Calculated properties

Calculations on Mo interstitial in a-Ru70Ta30 (relaxed from the largest voids, mean over sites) with r2SCAN (remark: a learned potential made the glass) yield a net Bader charge on Mo in the relaxed resting position of 0.45 e, a volume enclosed by the zero-flux surfaces around Mo at its equilibrium site of 14.0 Å^3, a magnetic moment of Mo at its equilibrium site of 0.0 μ_B and a first-neighbour distance of the Mo atom at its local energy minimum of 2.44 angstrom.
With r2SCAN, we obtain for Mo interstitial in a-Ta2O5 (charge +6, mean over cells' lowest sites) (remark: a learned potential made the glass) an electrons lost by Mo according to Bader charge analysis of 2.85 e and a total magnetization of 0 μ_B.
Calculations on the point defect F_S in 2H-molybdenum disulfide (2H polytype, at the measured lattice, charge -1, atom: Mo with 5 S at 2.34 to 2.40 Å and 1 F at 2.88 Å, 2.9 Å from the defect) with r2SCAN yield a net Bader charge on Mo in the ground state of 1.17 e and a defect-induced change in the Bader charge on molybdenum of -0.09 e.
With r2SCAN on r2SCAN+rVV10 geometries, we obtain for a Mo atom (in ClMoO2; bonded to 2 O and Cl, and to 2 O of the surface) of the adsorbed product of the step O-H* + MoO2Cl2 → O-MoO2Cl* + HCl on OH/H-terminated Ge(100)-(2×1) (one of each per dimer, all OH on the same side of the dimer row) (coverage 0.78 per nm²) (remark: the product may have lower forms) a net Bader charge of the molybdenum atom in the ground state of 2.57 e.
With r2SCAN on r2SCAN+rVV10 geometries, we obtain for a surface Mo atom (bonded to O and 10 Mo, and to O of the adsorbate; 1.1 Å below the adsorbate-free surface's top heavy atom; one of 2 alike) beside intact adsorbed Hf(OMe)4 on Mo(110), with half a layer of O in threefold hollows (2×1) (coverage 0.89 per nm²) a net Bader charge of the molybdenum atom in the ground state of 0.53 e, a Bader atomic charge q(Mo) in the core-hole final state, hole charge counted of 0.09 e and a full span of initial-state Mo 3d5/2 XPS shifts within the set of like atoms (highest − lowest) of 0.07 eV.
Calculations on single Mo atom on freestanding 1H-NbS2 monolayer with one S vacancy in the top S layer (where it lands from below) with rev-vdW-DF2 yield an electrons lost by Mo according to Bader charge analysis of 0.83 e, a site-projected moment of Mo (Hirshfeld scheme) of 0.00 μ_B, a total magnetization of 0 μ_B, a minimum Mo–S separation of 2.24 angstrom and a minimum Mo–Nb separation of 2.81 angstrom.
With r2SCAN+rVV10, we obtain for one molybdenum atom on an unsupported 1T-phase HfSe2 monolayer with one selenium vacancy on the upper side (where it lands from above) an electrons lost by Mo according to Bader charge analysis of -0.04 e, a site-projected moment of Mo (Hirshfeld scheme) of 0.00 μ_B, a total magnetization of 0 μ_B, a minimum Mo–Se separation of 2.53 angstrom and a minimum Mo–Hf separation of 2.68 angstrom.
With r2SCAN on r2SCAN+rVV10 geometries, we obtain for a Mo atom (in a molecule with no bond to the surface; bonded to 4 N) of intact adsorbed Mo(NMe2)4 on OH-terminated amorphous SiO2 (4.1 OH nm⁻²) (coverage 0.69 per nm²) (remark: one small patch, and a learned potential made the glass; the surface is metastable, as it has a lower form; at best metastable, as a reacted form is lower) a net Bader charge of the molybdenum atom in the ground state of 1.80 e, a Bader atomic charge q(Mo) in the core-hole final state, hole charge counted of 1.59 e and a core-hole-induced increase in the adsorbate's Bader electron count (overestimates CT) of 0.08.
Calculations on an extra Mo atom in amorphous Ru50Ta50 (relaxed from the largest voids, mean over sites) with r2SCAN (remark: a learned potential made the glass) yield a net Bader charge on Mo in the relaxed resting position of 0.09 e, a volume enclosed by the zero-flux surfaces around Mo at its equilibrium site of 15.3 Å^3, a magnetic moment of Mo at its equilibrium site of 0.0 μ_B and a first-neighbour distance of the Mo atom at its local energy minimum of 2.45 angstrom.
Calculations on an extra Mo atom in amorphous GeO2 (charge 0, mean over cells) with r2SCAN (remark: a learned potential made the glass) yield a Bader atomic charge of Mo at the migration starting point of 2.30 e, a net spin moment at the initial site of the migration path of 2 μ_B, a Mo nearest-neighbor distance before migration of 1.90 angstrom and a deformation energy of the glass, initial site of the hop of 11.84 eV.
Calculations on Mo_Ru in a-Ru46W28N26 (mean over sites) with r2SCAN (remark: a learned potential made the glass) yield an electrons lost by Mo according to Bader charge analysis of 0.92 e, a V_Bader(Mo) of 12.9 Å^3, a magnetic moment of Mo of 0.0 μ_B and a first-neighbour distance of the Mo atom of 2.01 angstrom.
Calculations on Mo on Sc's site in Al3Sc (Pm-3m) with r2SCAN yield a QTAIM atomic charge q(Mo) of -1.25 e, a local magnetic moment on Mo of 0.0 μ_B, a relaxation volume ΔV_rel of -10.7 Å^3 and a nearest Mo–Al separation of 2.84 angstrom.
With r2SCAN, we obtain for molybdenum diffusion by exchange with a vacancy in CuAl2 (copper dialuminide) (I4/mcm) (on Al's site, paired with a vacancy of Al) a Q_B(Mo, TS) from Bader charge analysis of -0.40 e, a Mo magnetic moment at the saddle point of 0.0 μ_B, a relaxation volume ΔV_rel at the transition state of -7.7 Å^3, a shortest Mo-Cu interatomic distance at the saddle point of 2.50 angstrom and a shortest Mo-Al interatomic distance at the saddle point of 2.73 angstrom.
Calculations on Mo_Al at the (111) intrinsic stacking fault in Al (aluminum) (Fm-3m) with r2SCAN (VASP) yield a Q_Bader(Mo), site nearest the fault plane of -1.9 e, a minimum Mo–Al separation for the site nearest the fault plane of 2.775 angstrom, an off-center displacement of Mo at the site closest to the fault plane of 0.05 angstrom, a Bader charge of Mo far from the fault of -2.0 e, a distance from Mo to its nearest Al neighbor in the bulk-like region far from the fault of 2.774 angstrom and a distance of the Mo atom from its ideal site in the bulk-like region far from the fault of 0.00 angstrom.
With r2SCAN on r2SCAN+rVV10 geometries, we obtain for a Mo atom (in ClMoO2; bonded to 2 O and Cl, and to O of the surface) of the adsorbed product of the step O-H* + MoO2Cl2 → O-MoO2Cl* + HCl on Si0.5Ge0.5(100) slab with one Si-bound OH and one Ge-bound H per dimer, alternating between the two sides of the row (coverage 0.82 per nm²) (remark: one random arrangement of the alloy; the product may have lower forms; less sure, as electrons probably drifted into a level that the hole pulls down) a Bader atomic charge q(Mo) in the core-hole final state, hole charge counted of 2.18 e and a core-hole-induced increase in the adsorbate's Bader electron count (overestimates CT) of 0.80.
Calculations on Mo_Zr in a-Ni50Zr50 (mean over sites) with r2SCAN (remark: a learned potential made the glass) yield an electrons lost by Mo according to Bader charge analysis of -0.23 e, a V_Bader(Mo) of 19.2 Å^3, a magnetic moment of Mo of 0.0 μ_B and a first-neighbour distance of the Mo atom of 2.47 angstrom.
Calculations on a Mo atom (in F5Mo; bonded to 5 F, and to 2 O of the surface) of the adsorbed product of the step MoF6 → MoF5* + F* on clean (-111) face of HfO2 in the monoclinic phase (coverage 0.76 per nm²) with r2SCAN on r2SCAN+rVV10 geometries (remark: the product may have lower forms) yield a net Bader charge of the molybdenum atom in the ground state of 2.95 e.
With r2SCAN on r2SCAN+rVV10 geometries, we obtain for a Mo atom (in ClMoO2; bonded to 2 O and Cl, and to Si of the surface) of the adsorbed product of the step MoO2Cl2 → MoO2Cl* + Cl* on Si(100)-p(2×2) (clean, buckled dimers) (coverage 0.85 per nm²) (remark: the product may have lower forms; less sure, as electrons probably drifted into a level that the hole pulls down) a Bader atomic charge q(Mo) in the core-hole final state, hole charge counted of 1.38 e, a μ_spin(Mo) with the core hole of -0.05 μ_B and a core-hole-induced increase in the adsorbate's Bader electron count (overestimates CT) of 1.01.
With r2SCAN, we obtain for molybdenum diffusion by exchange with a vacancy in TaN (tantalum nitride) (P-6m2) (on Ta's site, paired with a vacancy of Ta) a net atomic charge of Mo from Bader analysis, lowest-energy state of 1.16 e, a m_Mo, lowest-energy state of 0.0 μ_B, a relaxation volume in the lowest-energy state of -5.8 Å^3 and a d_min(Mo-N) in the lowest-energy configuration of 2.14 angstrom.
With r2SCAN on r2SCAN+rVV10 geometries, we obtain for a Mo atom (in Cl3MoO; bonded to O and 3 Cl, and to 3 Cu of the surface) of reacted MoOCl4 (split into Cl3MoO (on Cu) and Cl (on Cu)) on Cu(111) (clean surface) (coverage 1.14 per nm²) (remark: other products may be lower) a net Bader charge of the molybdenum atom in the ground state of 1.73 e, a Bader atomic charge q(Mo) in the core-hole final state, hole charge counted of 1.33 e and a core-hole-induced increase in the adsorbate's Bader electron count (overestimates CT) of 1.14.
Calculations on a Mo atom (bonded to 10 Mo at 2.58 to 3.21 Å and 2 Hf at 3.18 to 3.65 Å; 2.0 Å from the defect's centre; in the electrode's outer plane) at an O vacancy (1.9 Å into the monoclinic HfO2(010) from the electrode's outer plane) in a stack of Mo(110)/monoclinic HfO2(010)/Mo(110) with an excess of 5.6 O atoms nm⁻² with r2SCAN (remark: one small model of the interface) yield a ground-state net Bader charge on the molybdenum atom of -0.25 e.
With r2SCAN, we obtain for Mo substituting for Ni at the (112) antiphase boundary in NiAl (nickel monoaluminide) (Pm-3m) (with a shift of 1/2[11-1]) a Q_Bader(Mo), site nearest the fault plane of -1.83 e, a nearest-neighbour distance of Mo at the site closest to the fault plane of 2.534 angstrom, a Bader charge of Mo far from the fault of -2.77 e, a Mo nearest-neighbour distance far from the fault plane of 2.539 angstrom and a ΔV_rel at a site remote from the fault plane of 7.9 Å^3.
Calculations on Mo_Ta in a-TaB2 (mean over sites) with r2SCAN (remark: a learned potential made the glass) yield an electrons lost by Mo according to Bader charge analysis of 0.84 e, a V_Bader(Mo) of 13.1 Å^3, a magnetic moment of Mo of 0.0 μ_B and a first-neighbour distance of the Mo atom of 2.19 angstrom.
Calculations on an extra Mo atom in amorphous Ni60Nb40 (relaxed from the largest voids, mean over sites) with r2SCAN (remark: a learned potential made the glass) yield a net Bader charge on Mo in the relaxed resting position of 0.03 e, a volume enclosed by the zero-flux surfaces around Mo at its equilibrium site of 15.7 Å^3, a magnetic moment of Mo at its equilibrium site of 0.0 μ_B and a first-neighbour distance of the Mo atom at its local energy minimum of 2.44 angstrom.